DFT results

Compound	Space group	Functional	Result
Ga$_4$PBi$_2$Sb	#160	r²SCAN+SOC	formation energy per atom -0.1 eV per atom
Ni$_2$PtTa	#139	DFT-r2SCAN	mean atomic volume 13 Å³ per atom